At the r2SCAN+rVV10 level, orthorhombic BaI2 (001) with a cubic Al (111) overlayer shows a smallest cross-interface atomic separation of 3.07 Å and an interface dipole potential of 0.388 eV.